hydrolysis of Si(OH)<sub>3</sub>–OSi(OH)<sub>3</sub> (a cluster mimicking SiO<sub>2</sub>) at the Si–O bond promoted by H<sub>2</sub>SO<sub>4</sub>(aq), 1 M pre-complexed etchant, +3 explicit H2O, associative route | LC-ωPBE-D3(BJ)/SMD//B3LYP-D4 (remark: this method missed its lab check) | Gibbs energy of the reactant complex relative to the separated reactants (25 °C) 8.3 kJ/mol | Gibbs energy of the first intermediate relative to the separated reactants (adduct, 25 °C) 56.4 kJ/mol | Gibbs energy of the second transition state relative to the separated reactants (H transfer, 25 °C) 73.0 kJ/mol | Gibbs energy of the second intermediate relative to the separated reactants (adduct, 25 °C) 72.9 kJ/mol | Gibbs energy of the third transition state relative to the separated reactants (Si-O breaks and H transfer, 25 °C) 74.4 kJ/mol | Gibbs energy of the product complex relative to the separated reactants (25 °C) 38.9 kJ/mol
aqueous oxidation of the Si-H bond of Si(SiH3)3-H (a cluster model of silicon) by peracetic acid with HF, 1 mol dm⁻³ preassociated etchant, 3 further water molecules treated explicitly, oxidation in one elementary step | ωB97M-V/C-PCM//B3LYP-D4 (remark: this method missed its lab check) | Gibbs energy of the reactant complex relative to the separated reactants (25 °C) 28.1 kJ/mol | Gibbs energy of the product complex relative to the separated reactants (25 °C) -365.5 kJ/mol
bond-breaking attack by aqueous HF, with H<sub>3</sub>PO<sub>4</sub> present, on the Si–O bond of the low-k SiOCH model cluster Si(CH<sub>3</sub>)<sub>3</sub>–OSiH<sub>3</sub>, with 3 extra waters treated explicitly, 1 mol L⁻¹ preassembled etchant, direct pathway involving no adduct | PBE0-D3(BJ)/SMD//B3LYP-D4 (remark: this method missed its lab check) | Gibbs energy of the reactant complex relative to the separated reactants (25 °C) 21.0 kJ/mol | Gibbs energy of the transition state relative to the separated reactants (Si-F forms, Si-O breaks and 4 H transfers, 25 °C) 100.1 kJ/mol | Gibbs energy of the product complex relative to the separated reactants (25 °C) 22.6 kJ/mol
aqueous Si-O scission with HF<sub>2</sub>⁻ as the etching species (Si(OH)F<sub>2</sub>-OSiH<sub>3</sub> cluster for SiO<sub>2</sub>), 1 further explicit water, etchant at 1 mol/L, associative path | ωB97M-V/C-PCM//B3LYP-D4 (remark: this method missed its lab check; with so few waters the separated reactants lie too high, so the etchant seems too reactive) | Gibbs energy of the reactant complex relative to the separated reactants (25 °C) 7.9 kJ/mol | Gibbs energy of the first transition state relative to the separated reactants (Si-F forms and H transfer, 25 °C) 16.7 kJ/mol | Gibbs energy of the intermediate relative to the separated reactants (adduct, 25 °C) -11.4 kJ/mol | Gibbs energy of the second transition state relative to the separated reactants (Si-O breaks and H transfer, 25 °C) 32.6 kJ/mol | Gibbs energy of the product complex relative to the separated reactants (25 °C) -23.4 kJ/mol
Si–Ge bond cleavage in Si(GeH<sub>3</sub>)(OH)<sub>2</sub>-GeH<sub>3</sub> (a cluster model of SiGe) by aqueous F⁻ in the presence of NH<sub>4</sub>⁺, 1 M pre-complexed etchant, +3 explicit H2O, associative route | PBE0-D3(BJ)/SMD//B3LYP-D4 (remark: this method missed its lab check) | Gibbs energy of the reactant complex relative to the separated reactants (25 °C) 2.5 kJ/mol | Gibbs energy of the first transition state relative to the separated reactants (Si-F forms, 25 °C) 42.2 kJ/mol | Gibbs energy of the first intermediate relative to the separated reactants (adduct, 25 °C) 22.7 kJ/mol | Gibbs energy of the second transition state relative to the separated reactants (Si-Ge breaks, 25 °C) 35.7 kJ/mol | Gibbs energy of the second intermediate relative to the separated reactants (with the bond broken and a new group on the center, 25 °C) 15.7 kJ/mol | Gibbs energy of the third transition state relative to the separated reactants (H transfer, 25 °C) 18.8 kJ/mol
Si–Si bond oxidation in Si(SiH<sub>3</sub>)<sub>2</sub>(OH)-SiH<sub>3</sub> (Si cluster model) by aqueous HO<sub>2</sub>⁻, explicit solvation by 6 extra waters, 1 molar etchant, oxidation in more than one elementary step | r2SCAN-D4/SMD//B3LYP-D4 (remark: this method missed its lab check) | Gibbs energy of the reactant complex relative to the separated reactants (25 °C) -15.5 kJ/mol | Gibbs energy of the first transition state relative to the separated reactants (Si-O forms, 25 °C) 23.4 kJ/mol | Gibbs energy of the intermediate relative to the separated reactants (adduct, 25 °C) 4.1 kJ/mol | Gibbs energy of the second transition state relative to the separated reactants (Si-O forms, Si-Si breaks, O-O breaks and H transfer, 25 °C) -2.6 kJ/mol | Gibbs energy of the product complex relative to the separated reactants (25 °C) -514.1 kJ/mol
Si–N bond cleavage in Si(NH<sub>2</sub>)<sub>2</sub>F-NHSiH<sub>3</sub> (silicon nitride cluster model) via acid hydrolysis with aqueous H<sub>3</sub>O⁺, associative pathway, 3 additional explicit waters, etchant concentration 1 mol/L | LC-ωPBE-D3(BJ)/SMD//B3LYP-D4 (remark: this method missed its lab check) | Gibbs energy of the reactant complex relative to the separated reactants (25 °C) -2.8 kJ/mol | Gibbs energy of the first transition state relative to the separated reactants (Si-O forms, 25 °C) 14.4 kJ/mol | Gibbs energy of the first intermediate relative to the separated reactants (adduct, 25 °C) -13.1 kJ/mol | Gibbs energy of the second transition state relative to the separated reactants (H transfer, 25 °C) -13.5 kJ/mol | Gibbs energy of the second intermediate relative to the separated reactants (adduct, 25 °C) -20.0 kJ/mol | Gibbs energy of the third intermediate relative to the separated reactants (adduct, 25 °C) -65.1 kJ/mol
aqueous cleavage of the Si-H bond of Si(OSiH3)(SiH3)2-H (a cluster model of silicon's native oxide) by water, neat H₂O, associative path, 3 added explicit H₂O | PBE0-D3(BJ)/SMD//B3LYP-D4 (remark: this method missed its lab check) | Gibbs energy of the reactant complex relative to the separated reactants (25 °C) 22.0 kJ/mol | Gibbs energy of the intermediate relative to the separated reactants (adduct, 25 °C) 88.5 kJ/mol | Gibbs energy of the second transition state relative to the separated reactants (Si-H breaks and H transfer, 25 °C) 82.6 kJ/mol | Gibbs energy of the product complex relative to the separated reactants (25 °C) -54.3 kJ/mol
aqueous cleavage of the Si-N bond of Si(OH)3-N(SiH3)2 (a cluster model of silicon nitride) by NH2OH (by its O), associative pathway, 3 additional explicit waters, etchant concentration 1 mol/L | r2SCAN-D4/SMD//B3LYP-D4 (remark: this method missed its lab check) | Gibbs energy of the reactant complex relative to the separated reactants (25 °C) 6.7 kJ/mol | Gibbs energy of the first transition state relative to the separated reactants (Si-O forms, 25 °C) 45.5 kJ/mol | Gibbs energy of the first intermediate relative to the separated reactants (adduct, 25 °C) 40.1 kJ/mol | Gibbs energy of the second transition state relative to the separated reactants (H transfer, 25 °C) 69.1 kJ/mol | Gibbs energy of the second intermediate relative to the separated reactants (adduct, 25 °C) 53.7 kJ/mol | Gibbs energy of the product complex relative to the separated reactants (25 °C) -8.0 kJ/mol
Si–C bond cleavage in the low-k organosilicate cluster model SiF<sub>3</sub>–CH<sub>3</sub> by F⁻ with NH<sub>4</sub>⁺ in aqueous solution, 1 M pre-complexed etchant, +3 explicit H2O, associative route | LC-ωPBE-D3(BJ)/SMD//B3LYP-D4 (remark: this method missed its lab check) | Gibbs energy of the reactant complex relative to the separated reactants (25 °C) 24.5 kJ/mol | Gibbs energy of the first transition state relative to the separated reactants (Si-F forms, 25 °C) 30.4 kJ/mol | Gibbs energy of the first intermediate relative to the separated reactants (adduct, 25 °C) 0.5 kJ/mol | Gibbs energy of the second transition state relative to the separated reactants (Si-O forms, 25 °C) 33.9 kJ/mol | Gibbs energy of the second intermediate relative to the separated reactants (adduct, 25 °C) 31.9 kJ/mol | Gibbs energy of the third transition state relative to the separated reactants (Si-C breaks and H transfer, 25 °C) 126.1 kJ/mol
Si-N bond breaking in silicon nitride (modeled by the cluster Si(NHSiH<sub>3</sub>)<sub>3</sub>-NH<sub>2</sub>) by H2O with assistance from F⁻ in aqueous solution, associative pathway, 3 additional explicit waters, etchant concentration 1 mol/L | LC-ωPBE-D3(BJ)/SMD//B3LYP-D4 (remark: this method missed its lab check) | Gibbs energy of the reactant complex relative to the separated reactants (25 °C) 23.5 kJ/mol | Gibbs energy of the first transition state relative to the separated reactants (Si-O forms, 25 °C) 104.6 kJ/mol | Gibbs energy of the intermediate relative to the separated reactants (adduct, 25 °C) 14.1 kJ/mol | Gibbs energy of the product complex relative to the separated reactants (25 °C) -26.3 kJ/mol
the aqueous cleavage of the Ti-O bond of Ti(OH)2F-OTi(OH)3 (a cluster model of TiO2) by HCl, 3 further explicit waters, etchant at 1 mol/L, its parts already together, a path on which the metal first binds the new group | r2SCAN-D4/SMD//B3LYP-D4 (remark: this method missed its lab check; includes the metal's uptake of water; the metal may hold too few waters; forms with a further bridge, which can be much lower, were left out) | Gibbs energy of the reactant complex relative to the separated reactants (25 °C) -21.5 kJ/mol | Gibbs energy of the first transition state relative to the separated reactants (Ti-Cl forms, 25 °C) 5.9 kJ/mol | Gibbs energy of the first intermediate relative to the separated reactants (with the bond whole and a new group other than water on the metal, 25 °C) -20.9 kJ/mol | Gibbs energy of the second transition state relative to the separated reactants (H transfer, 25 °C) 1.5 kJ/mol | Gibbs energy of the second intermediate relative to the separated reactants (with the bond whole and a new group other than water on the metal, 25 °C) 2.5 kJ/mol | Gibbs energy of the third transition state relative to the separated reactants (Ti-O breaks, 25 °C) 13.6 kJ/mol
Si(OH)<sub>3</sub>-Cl + H<sub>3</sub>O⁺(aq) (acid hydrolysis, Si–Cl cleavage), associative pathway, 3 additional explicit waters, etchant concentration 1 mol/L | r2SCAN-D4/SMD//B3LYP-D4 (remark: this method missed its lab check; probably too high, as the hydronium must stay beside the bond) | Gibbs energy of the reactant complex relative to the separated reactants (25 °C) 26.0 kJ/mol | Gibbs energy of the first transition state relative to the separated reactants (Si-O forms, 25 °C) 63.4 kJ/mol | Gibbs energy of the intermediate relative to the separated reactants (adduct, 25 °C) 54.5 kJ/mol | Gibbs energy of the second transition state relative to the separated reactants (Si-Cl breaks and H transfer, 25 °C) 48.6 kJ/mol | Gibbs energy of the product complex relative to the separated reactants (25 °C) 18.2 kJ/mol
aqueous cleavage of the Sn-O bond of Sn(CH3)(OH)2-OSn(OH)2CH3 (a cluster model of a tin-oxo resist) by HF2⁻, 3 additional explicit H₂O, etchant at 1 mol L⁻¹, path starting with binding of the new group at the metal center | PBE0-D3(BJ)/SMD//B3LYP-D4 (remark: this method missed its lab check; includes the metal's uptake of water; the metal may hold too few waters; forms with a further bridge, which can be much lower, were left out) | Gibbs energy of the reactant complex relative to the separated reactants (25 °C) 8.1 kJ/mol | Gibbs energy of the first intermediate relative to the separated reactants (with the bond whole and a new group other than water on the metal, 25 °C) -15.7 kJ/mol | Gibbs energy of the second transition state relative to the separated reactants (Sn-F forms, 25 °C) 4.8 kJ/mol | Gibbs energy of the second intermediate relative to the separated reactants (with the bond whole and a new group other than water on the metal, 25 °C) -38.5 kJ/mol | Gibbs energy of the third transition state relative to the separated reactants (2 H transfers, 25 °C) -10.5 kJ/mol | Gibbs energy of the third intermediate relative to the separated reactants (with the bond whole and a new group other than water on the metal, 25 °C) -38.5 kJ/mol
the aqueous cleavage of the Si-Si bond of Si(OH)F-Si on an edge of a ten-atom cage cut from silicon and capped with H, as on a (100) face (a cluster model of silicon) by OH⁻, 3 further explicit waters, etchant at 1 mol/L, associative path | r2SCAN-D4/SMD//B3LYP-D4 (remark: this method missed its lab check) | Gibbs energy of the reactant complex relative to the separated reactants (25 °C) -34.3 kJ/mol | Gibbs energy of the first transition state relative to the separated reactants (Si-O forms and H transfer, 25 °C) 27.3 kJ/mol | Gibbs energy of the first intermediate relative to the separated reactants (adduct, 25 °C) -30.7 kJ/mol | Gibbs energy of the second transition state relative to the separated reactants (Si-Si breaks, 25 °C) -23.8 kJ/mol | Gibbs energy of the second intermediate relative to the separated reactants (with the bond broken and a new group on the center, 25 °C) -45.3 kJ/mol | Gibbs energy of the third transition state relative to the separated reactants (H transfer, 25 °C) -43.9 kJ/mol
Sn(OH)<sub>3</sub>-NHSn(OH)<sub>3</sub> + HF reaction in water (Sn–N cleavage, cluster model of an oxidized Sn nitride surface), 3 additional explicit H₂O, etchant at 1 mol L⁻¹, path starting with binding of the new group at the metal center | PBE0-D3(BJ)/SMD//B3LYP-D4 (remark: this method missed its lab check; includes the metal's uptake of water; the metal may hold too few waters; forms with a further bridge, which can be much lower, were left out) | Gibbs energy of the reactant complex relative to the separated reactants (25 °C) -76.3 kJ/mol | Gibbs energy of the first transition state relative to the separated reactants (Sn-F forms, Sn-O breaks and H transfer, 25 °C) -53.1 kJ/mol | Gibbs energy of the intermediate relative to the separated reactants (with the bond whole and a new group other than water on the metal, 25 °C) -103.6 kJ/mol | Gibbs energy of the second transition state relative to the separated reactants (Sn-N breaks, 25 °C) -49.7 kJ/mol | Gibbs energy of the product complex relative to the separated reactants (25 °C) -105.8 kJ/mol